compound; case; method; remark; result
gas-phase WO(OH)2 fragmenting into W(OH)2 and atomic oxygen; -; r²SCAN-D4//ωB97X-D3(BJ); "not checked against measurements; a ground state's spin is unsure"; 0 K bond dissociation energy 8.01 eV
the gas-phase ion-pair formation e⁻ + HNEt2 → CH3CH2NHCH2⁺ + CH3⁻ + e⁻; parent molecule: diethylamine; CCSD(T)//ωB97X-D3(BJ); not checked against measurements; minimum energy thermochemically required for the reaction at 0 K 9.08 eV
amorphous In2O3 (a-In2O3); "O atom (bonded to 4 In; 3.58 Å from the defect) at interstitial H (charge +1; as a hydroxyl; nearest metals In at 2.9 Å, In at 2.9 Å, In at 2.9 Å, In at 3.1 Å and In at 3.1 Å)"; LAK on r²SCAN geometries; "such values missed their lab check; a learned potential made the glass"; nuclear quadrupole coupling constant C_Q of ¹⁷O -1.78 MHz
surface decomposition of SiF2I* to SiF2* + I* on the Si termination of CoSi2(111); -; harmonic transition-state theory on r²SCAN+rVV10//rev-vdW-DF2; the same calculation in rev-vdW-DF2 missed its lab check on barriers; "log10(k_f/s⁻¹) at 200 °C 13.0; log10(k_f/s⁻¹) at 300 °C 12.9; log10(k_f/s⁻¹) at 400 °C 12.9; log10(k_rev/s⁻¹) at 300 °C, per site at unit coverages 8.8"
gas-phase reaction SiMe3Cl → SiMe2Cl + Me; -; a collision-limit estimate on PBE0-D3(BJ); not checked against measurements; "log10 of the upper-bound first-order rate constant (s⁻¹) in the high-pressure limit at 200 °C -22.3; log10 of the upper-bound first-order rate constant (s⁻¹) in the high-pressure limit at 300 °C -15.1; log10 of the upper-bound first-order rate constant (s⁻¹) in the high-pressure limit at 400 °C -10.1"
BF3 adsorbed on Rh(111); -; RPBE//rev-vdW-DF2; the same calculation in rev-vdW-DF2 missed its lab check; "surface binding energy of the adsorbate, E_b (negative if bound) 0.11 eV; energy of formation from HF(g), BH3(g) and H2(g) -3.68 eV"
substitutional N at the O site in low-density amorphous InGaZnO4 (ρ = 5.53 g/cm³); O site originally coordinated by Zn (1.98 Å) and three In (2.15, 2.40, 2.40 Å), E_F at the CBM, referenced to ½N2 and ½O2; HSE06 (relaxed in HSE06); "a learned potential made the glass; not checked against measurements, and a related check on crystals missed; one site in one model"; "E_f (q = +1) 4.68 eV; E_f (q = 0) 4.60 eV; E_f (q = -1) 3.90 eV"
the reaction cyclo[C(CCH)CCHCHCH]* → cyclo[C(CCH)CCCHCH]* + H* on Ir(211); -; RPBE//rev-vdW-DF2; -; reaction barrier measured from the adsorbed reactant 0.86 eV
HNEt2 adsorbed on fluorinated α-Al2O3(0001), with 15.3 bridging F per nm²; coverage 0.73 per nm², intact; RPBE-D3//r²SCAN+rVV10; not checked against measurements; adsorption energy, negative when adsorption is favourable -0.39 eV
NH3* → NH2* + H* on Ru(10-15) already carrying 5.9 × 10¹⁴ C2H5/cm²; cell cross-section 1.35 nm^2; RPBE//rev-vdW-DF2; "the layer has a lower arrangement that the search missed; the layer rearranges into a higher form than its reference, and a lower one may exist; the search may have missed a lower arrangement of the layer; any barrier to entering the layer is left out"; TS energy vs. gas-phase reactant 1.19 eV
near-surface O diffusion into the Si-terminated TaSi2(10-12) slab; O areal density 1.0 nm⁻², from the energetically preferred site in the top 2.15 Å to that 2.15–4.3 Å below the surface; RPBE on rescaled rev-vdW-DF2 geometries; not checked against measurements; overall activation barrier E_a (not ZPE-corrected) 0.76 eV
β-Ga2O3; Sc_Ga center, 1 × 10²⁰ charge-neutral defects per cm³ on octahedral gallium sites; r²SCAN + T-matrix and Boltzmann transport; "this method missed its lab check; the longest shear waves are probably too slow"; avg. phonon-defect scattering rate (ΔIFC only, f = 1 THz) 0.046 ns⁻¹